Computed values

DFT-PBEsol run on Ti2Ir (I4/mmm, no. 139), (100) slab, 4.6 Å film finished: density of states within about 0.2 eV of the Fermi level = 1.414 states/eV per atom
DFT-r2SCAN run on RuO2 (C2/m, no. 12), (100) slab, 13.8 Å film finished: surface energy = 1.26 J/m²